With r2SCAN with a full core hole, we obtain for an O atom (neighbours Ga at 1.84 Å (which has 3 O), Zn at 1.94 Å (4 O), Zn at 1.95 Å (4 O), Zn at 2.36 Å (5 O); 3.33 Å from the defect) at an O vacancy (charge 0; the missing O was bonded to 2 Ga and 3 Zn; nearest metals Zn at 1.7 Å, Ga at 1.7 Å, Ga at 2.3 Å, Zn at 2.4 Å and Zn at 2.5 Å) in amorphous InGaZnO4 of low density (5.53 g/cm³) (remark: such values missed their lab check; a learned potential made the glass) a shift of the onset of the O K-edge absorption (relative to the same atom without the defect) of -0.51 eV and a shift of the centroid of the O K-edge absorption (relative to the same atom without the defect) of 0.31 eV.